According to DFT (r2SCAN), Ba<sub>2</sub>MgPtO<sub>6</sub> [#225] has a number of electrons in occupied 5p states per Ba atom of 5.9, a centroid of the occupied Ba 5p PDOS (E<sub>F</sub> = 0) of -10.66 eV, a number of electrons in occupied 5d states per Pt atom of 7.1, a centroid of the occupied Pt 5d PDOS (E<sub>F</sub> = 0) of -5.31 eV, a number of electrons in occupied 2p states per O atom of 5.1 and a centroid of the occupied O 2p PDOS (E<sub>F</sub> = 0) of -2.50 eV.
At the DFT (r2SCAN) level, Cu<sub>2</sub>PdF<sub>8</sub> [#14] shows an electron band mass of 17.00 m₀.